Computed values

r²SCAN predicts that Hf2MoIn [#123] has a formation energy of -0.27 eV/atom.